* the (31-44) twin boundary in hcp Ru: r2SCAN meta-GGA nearest-neighbor Ru-Ru distance (shortest) 2.22 Å
* RuAl (ruthenium monoaluminide) in Pm-3m, #221, under uniaxial compression along [100], all other stress components relaxed: r2SCAN meta-GGA (remark: the structure may change to another form before the highest stress; past the first instability in r2SCAN) shortest interatomic distance d(Ru–Ru) at the highest stress for pairs that were neighbours before straining 2.09 Å, length of the longest original Ru–Ru bond at the stress maximum 3.56 Å, shortest interatomic distance d(Al–Al) at the highest stress for pairs that were neighbours before straining 2.09 Å, length of the longest original Al–Al bond at the stress maximum 3.56 Å, minimum Ru–Al distance at maximum stress among atoms that are neighbors in the unstrained crystal 2.73 Å, largest separation of initially neighbouring ruthenium and aluminum atoms at the highest stress reached 2.73 Å
* Ru4Si3 in Pnma, #62: rev-vdW-DF2 nearest-neighbor Ru-Ru distance 2.651 Å, shortest Ru-Si interatomic distance 2.399 Å, nearest-neighbor Si-Si distance 2.795 Å
* Ru5Si3 in Pbam, #55: rev-vdW-DF2 nearest-neighbor Ru-Ru distance 2.675 Å, shortest Ru-Si interatomic distance 2.378 Å, nearest-neighbor Si-Si distance 3.041 Å